Within PET-OMat-S (machine-learned potential), SnGeSi4N8 [Pm, #6] is found to have a Debye temperature (elastic) of 633.8 K.

Within r2SCAN, inverse spinel Mg2SnO4 [Imma] is found to have a Debye temperature (elastic) of 582.7 K.

Within PBE+D3, Cd3HgSe2Te2 [Pmm2, #25] is found to have a Debye temperature (elastic) of 147.4 K.

ScAlP2 [P3m1, #156] was studied in PBE, where its Debye temperature (elastic) equals 319.5 K.

niobium phosphide [Fm-3m, #225] was studied in PET-OMat-S (machine-learned potential), where its Debye temperature (elastic) equals 465.5 K.

Within PET-OMAD-S (machine-learned potential), GaAlAsSb [I212121, #24] is found to have a Debye temperature (elastic) of 295.7 K.

ZnScAlO4 [Imma, #74] (cell parameters taken from ZnGaAlO4) was studied in PBEsol, where its Debye temperature (elastic) equals 653.9 K.

InAlSb2 [P3m1, #156] was studied in LDA, where its Debye temperature (elastic) equals 240.4 K.